{"compound": "La₃YNi₄", "space_group": "Cm, monoclinic", "method": "DFT (PBEsol)", "bulk modulus K [GPa]": 68}
{"compound": "ordered Sc₀.₅In₀.₅N", "space_group": "P4mm, tetragonal", "method": "DFT (PBEsol)", "bulk modulus K [GPa]": 194}
{"compound": "Sc₂IrNi₃", "space_group": "R-3m, rhombohedral", "method": "hybrid DFT (HSE06)", "bulk modulus K [GPa]": 172}
{"compound": "YAu₃P", "space_group": "P4mm, tetragonal", "method": "DFT (PBEsol)", "bulk modulus K [GPa]": 129}
{"compound": "Ti₄C₂AsSe", "space_group": "P-6m2, hexagonal", "method": "PET-MAD-S 1.6 (machine-learned potential)", "bulk modulus K [GPa]": 148}
{"compound": "AgCdGaSe₃", "space_group": "Cm, monoclinic", "method": "DFT (PBEsol)", "bulk modulus K [GPa]": 56}
{"compound": "SrCaAuSb", "space_group": "F-43m, cubic", "method": "PET-OMAD-S (machine-learned potential)", "bulk modulus K [GPa]": 45}
{"compound": "KBaSb", "space_group": "F-43m", "method": "PBEsol+D3(BJ)", "bulk modulus K [GPa]": 23}
{"compound": "ScW2Al4", "space_group": "I4/mmm", "method": "SevenNet-0 (machine-learned potential)", "bulk modulus K [GPa]": 145}
{"compound": "BaMgAuAg", "space_group": "R3m, rhombohedral", "method": "MACE-MPA-0 (machine-learned potential)", "bulk modulus K [GPa]": 31}
{"compound": "V₇Ge", "space_group": "Pm-3, cubic", "method": "MACE-MPA-0 (machine-learned potential)", "bulk modulus K [GPa]": 138}
{"compound": "ScPdCu", "space_group": "I4mm", "method": "DFT (PBEsol)", "bulk modulus K [GPa]": 128}
{"compound": "Ga₃BP₃Sb", "space_group": "Amm2, orthorhombic", "method": "DFT (PBEsol)", "bulk modulus K [GPa]": 86}
{"compound": "SrSn₂Te₃", "space_group": "P-3m1, trigonal", "method": "DFT (PBEsol)", "bulk modulus K [GPa]": 42}
{"compound": "aluminum telluride", "space_group": "Imm2, orthorhombic", "method": "DFT (PBEsol)", "bulk modulus K [GPa]": 26}
{"compound": "RaMgBiH", "space_group": "P3m1, trigonal", "method": "PET-MAD-S 1.6 (machine-learned potential)", "bulk modulus K [GPa]": 35}
{"compound": "CsRbIn₂I₆", "space_group": "Cm, monoclinic", "method": "PET-OMAD-S+D3(BJ) (machine-learned potential)", "bulk modulus K [GPa]": 9}
{"compound": "lithium gallium selenide", "space_group": "P-4m2, tetragonal", "method": "PET-MAD-S 1.6+D3(BJ) (machine-learned potential)", "bulk modulus K [GPa]": 42}
{"compound": "Cu7Sn", "space_group": "Fm-3m", "method": "DFT (PBEsol)", "bulk modulus K [GPa]": 148}
{"compound": "Zn2CdGe3As6", "space_group": "C2", "method": "PET-MAD-S 1.6 (machine-learned potential)", "bulk modulus K [GPa]": 63}
{"compound": "FeCd2Ag", "space_group": "P4/mmm", "method": "hybrid DFT (HSE06)", "remark": "doubtful", "bulk modulus K [GPa]": 77}
{"compound": "SnPtO₄", "space_group": "Fdd2, orthorhombic", "method": "PET-OMAD-S (machine-learned potential)", "bulk modulus K [GPa]": 210}
{"compound": "HfNiGe", "space_group": "Pnma", "method": "PET-OMAD-S (machine-learned potential)", "bulk modulus K [GPa]": 159}
{"compound": "In2AlGaSbAs3", "space_group": "Cm", "method": "DFT (LDA)", "bulk modulus K [GPa]": 61}
{"compound": "Al3GaPSb3", "space_group": "Amm2", "method": "DFT (PBEsol)", "bulk modulus K [GPa]": 57}
{"compound": "VGaFe₂", "space_group": "P4/mmm, tetragonal", "method": "DFT (PBEsol)", "bulk modulus K [GPa]": 242}
{"compound": "V₄SiC₂P", "space_group": "P-6m2, hexagonal", "method": "DFT (PBEsol)", "bulk modulus K [GPa]": 228}
{"compound": "BaLi₃", "space_group": "Pmmm, orthorhombic", "method": "DFT (r2SCAN)", "bulk modulus K [GPa]": 10}
{"compound": "LaYSbSe", "space_group": "P2/m, monoclinic", "method": "hybrid DFT (HSE06)", "bulk modulus K [GPa]": 67}
{"compound": "TaPt₃Zn₂", "space_group": "P4/mmm, tetragonal", "method": "hybrid DFT (HSE06)", "bulk modulus K [GPa]": 201}
{"compound": "Ce2O2Te", "space_group": "P-3m1", "method": "MACE-MPA-0 (machine-learned potential)", "bulk modulus K [GPa]": 79}
{"compound": "Al4Se3SCl4", "space_group": "P3m1", "method": "rVV10", "bulk modulus K [GPa]": 27}